Simulation summary

crystal	system	method	remark	Bader charge on the reacting C in the TS [e]	Bader charge on the reacting H in the TS [e]	Bader charge on the reacting N in the TS [e]
hydrogen-terminated 4H-SiC(000-1) with one C-H bond per top-layer C atom	etch step (*Si)3CH + NF2(g) → (*Si)3C• + NHF2(g) (NF2• taking H), simulation cell of 0.98 nm²	r²SCAN+rVV10	on the hexagonally stacked one of this polytype's two terraces; charges from the smooth valence density	-2.23	0.39	0.28